Zn3Mg3S4Se2 (P3m1) by MACE-MPA-0 (machine-learned potential) => enthalpy of formation -1.05 eV/atom
Co3CuNi (Cm) by PBEsol => enthalpy of formation 0.08 eV/atom